Computed values

Formula & Symmetry & Case & Theory & Remark & E$_{form}$ [eV] \\
\hline
RbMg$_{4}$Sb$_{3}$ & R-3m & neutral Mg vacancy (VMg) (3-fold site), 32-atom cell, chemical potentials of the pure elements & rSCAN & doubtful: it includes the strain energy of another functional's geometry & 2.59 \\
Sn$_{5}$Ge$_{3}$Si$_{4}$ & P3m1 & neutral Si vacancy (VSi) (site 1 of 4), 36-atom cell, chemical potentials of the pure elements & PET-MAD-S 1.6 (machine-learned potential) & doubtful: a label or description may not fit the structure that was computed & 0.20 \\
Nb$_{10}$Ga$_{3}$Sn$_{3}$ & P1 & neutral Nb vacancy (VNb) (next to 1 Ga, 2 Nb and 3 Sn), 32-atom cell, chemical potentials of the pure elements & r2SCAN+SOC & doubtful: it includes the strain energy of another functional's geometry & 1.84 \\
ordered PbS$_{0.75}$Se$_{0.25}$ & R-3m & neutral Se antisite on the S site (SeS) (site 2 of 2), 32-atom cell, chemical potentials of the pure elements & MACE-MPA-0 (machine-learned potential) & - & -0.06 \\
InGaZnO$_{4}$ & R3m & neutral S interstitial defect (S$_{i}$), 28-atom cell, chemical potentials of the pure elements & vdW-DF-C09 & doubtful: it includes the strain energy of another functional's geometry & 3.89 \\
ordered SrPd$_{2}$Ge$_{1.5}$Si$_{0.5}$ & P-4m2 & neutral Ge vacancy (VGe) (5-fold site), 30-atom cell, chemical potentials of the pure elements & SOGGA & doubtful: it includes the strain energy of another functional's geometry & 2.14 \\
ordered Cd$_{0.5}$Zn$_{0.5}$Te & P1 & neutral Zn vacancy (VZn) (site 2 of 4), 32-atom cell, chemical potentials of the pure elements & MACE-MPA-0 (machine-learned potential) & - & 1.74 \\
V$_{12}$RuGe$_{3}$ & Pmmm & neutral Ge antisite on the vanadium site (Ge$_{V}$) (site 1 of 5), 32-atom cell, chemical potentials of the pure elements & PBEsol & - & 0.23 \\
La$_{3}$CoAl$_{3}$Sn$_{2}$ & P31m & neutral Sn vacancy (VSn), 27-atom cell, chemical potentials of the pure elements & HSE06 & doubtful: it includes the strain energy of another functional's geometry & 2.14 \\
Ti2NbMo5 & I4/mmm & neutral Mo-on-Nb antisite, 32-atom cell, from the pure elements & HSE06 & doubtful: it includes the strain energy of another functional's geometry & -0.09 \\
MgZr$_{3}$Pt$_{2}$PdIn$_{2}$ & Cm & neutral Zr vacancy (VZr) (13-fold site), 27-atom cell, chemical potentials of the pure elements & r²SCAN & - & 2.73 \\
CaZnAl & C2/m & neutral O interstitial defect (O$_{i}$), 36-atom cell, chemical potentials of the pure elements & SevenNet-l3i5 (machine-learned potential) & - & -3.69 \\
Sr2Pd3AuGa4 & P-4m2 & neutral Sr vacancy, 30-atom cell, from the pure elements & PBEsol & - & 3.31 \\
Ti6PtTe2 & P-62m & neutral Ti vacancy (11-fold site), 27-atom cell, from the pure elements & optB88-vdW & doubtful: it includes the strain energy of another functional's geometry & 1.01 \\
Sc5Se4S & I4/m & neutral Sc vacancy (next to 2 S and 4 Se), 30-atom cell, from the pure elements & PET-MAD-S 1.6 (machine-learned potential) & - & 0.76 \\
Fr$_{2}$PoCl$_{4}$Br$_{2}$ & I4/mmm & neutral Br vacancy (VBr), 36-atom cell, chemical potentials of the pure elements & r²SCAN & - & 2.00 \\